Computed values

* RbTl2GaF6 [Fm-3m]: r²SCAN density 6.20 g/cm³, energy above the lowest-energy combination of other phases 38 meV per atom, cohesive energy per atom 3.86 eV atom⁻¹
* Sc3PS2I2 [Immm]: HSE computed bandgap 1.20 eV